G-phase MnAl$_{12}$, +1.5% uniaxial strain parallel to [111] / MACE-MPA-0 (machine-learned potential) / volume 15.9 Å³ per atom
RbLiIrCl$_6$ (P312, No. 149) / r²SCAN / lattice constant a 6.311 Å / lattice constant c 7.387 Å / density 3.241 g/cm³ / mean distance to the nearest neighbour 2.459 Å
AgAu2In (Cmc21) / WC / density of states within about 0.2 eV of the Fermi level 0.292 states/eV per atom
Co4NiCu3 (R-3m), at 7.5 GPa / LDA+SOC / net moment 0.76 μB per atom
RbHgCO$_3$F (P$\bar{6}$m2, No. 187) / PBEsol / energy of formation -1.49 eV per atom
Tl$_3$AsSeS$_2$ (Cm, No. 8) / GW (G₀W₀@PBE) / computed band gap 1.41 eV
NbAgCu4 (F-43m) / PBEsol / bulk modulus 176 GPa
Rh$_5$Zn$_4$Al (P4/mmm, No. 123) / r²SCAN / volume 13.3 Å³ per atom
C$_{12}$H$_{12}$N$_2$Te$_2$ (P$\bar{1}$, No. 2), +2.4% strain along [001], no Poisson relaxation / rVV10 / mean electron mass 0.96 electron masses
RaPdCl$_6$ (R$\bar{3}$m, No. 166) / PBEsol / elastic Debye temperature 176.1 K
Sn8GePb7 (P-4) / PET-OMat-S (machine-learned potential) (remark: without LO-TO splitting) / top optical phonon 161 cm⁻¹
Y$_2$Mn$_3$FeSi$_4$ (P$\bar{4}$m2, No. 115), [001], [110] shear strain component = +3% / r²SCAN / net moment 0.77 μB per atom
NaLi$_2$IrH$_6$ (P$\bar{3}$m1, No. 164) / PBEsol / static permittivity 7.6
CsSrBi (P4/nmm, No. 129) / PET-OMat-S (machine-learned potential) / bulk modulus 13 GPa
MnIrCoAl (P4/nmm, No. 129) / PBEsol / volume 12.5 Å³ per atom
TaWMo$_4$RhIr (Pmm2, No. 25) / MACE-MPA-0 (machine-learned potential) / energy of formation -0.11 eV per atom
Mo$_5$Ge$_3$ (I4/mcm, No. 140), 4 GPa / MS-B86bl / density of states within about 0.4 eV of the Fermi level 0.646 states/eV per atom
ordered HfSe$_{1.25}$S$_{0.75}$ (Pm, No. 6) / r2SCAN+D3(BJ) / computed smallest direct gap 0.897 eV
CsCl-type CaO, 6 GPa / AM05 / mean electron mass 0.56 electron masses [experiment: CaO (phase not stated) at ambient pressure: electron mass 0.5 m_e (700 K, Hall mobility)]
Cd$_7$Al (Fm$\bar{3}$m, No. 225) / PBEsol+D3(BJ)-ATM (remark: without LO-TO splitting) / top optical phonon 189 cm⁻¹
4H-GeC, -4.5% uniaxial strain parallel to [0001] / PBEsol / lowest optical phonon at the zone centre (negative if imaginary) 116.6 cm⁻¹ / mean electronic relative permittivity 7.861 / long-wavelength refractive index (mean over directions) 2.804 / birefringence (extraordinary less ordinary index) -0.069
Li$_2$BaGeO$_4$ (I$\bar{4}$2m, No. 121) / PBEsol+D3(BJ) / energy of formation -2.44 eV per atom
Cs$_3$TaO$_4$ (I$\bar{4}$2m, No. 121) / PBEsol (remark: without LO-TO splitting) / top optical phonon 819 cm⁻¹
BaCuZnAl (R3m, No. 160) / GAM / volume 24.9 Å³ per atom
TiNb$_3$S$_8$ (P$\bar{3}$m1, No. 164), biaxially strained by -1% in the (0001) plane / r2SCAN+D3(BJ) / computed band gap 0.00 eV
ZrMnO$_4$ (P2$_1$/c, No. 14) / r²SCAN / computed smallest direct gap 1.329 eV
Ba$_2$ZnO$_2$Cl$_2$ (C2/m, No. 12) / SevenNet-l3i5 (machine-learned potential) / bulk modulus 34 GPa
ZrPdSi (Pnma, No. 62), biaxially strained by +1.5% in the (001) plane / HISS / volume 16.6 Å³ per atom
RbGaP (C2/m, No. 12) / PET-MAD-S 1.6 (machine-learned potential) / bulk modulus 32 GPa
Pd$_3$Al (P6$_3$/mmc, No. 194) / HSE06 / energy of formation -0.77 eV per atom
Cs4AsI (R-3m), P2/m order with 50% unlike pairs / PET-MAD-S 1.6 (machine-learned potential) / energy relative to the R-3m order -0.069 meV/atom
Cd2Al2Se3Te2 (P-3m1), +3% biaxial strain in the (0001) plane / HSE06+D3 / computed smallest direct gap 1.916 eV / energy relative to the unstrained cell 14.05 meV/atom / mean in-plane stress, positive in tension 2.755 GPa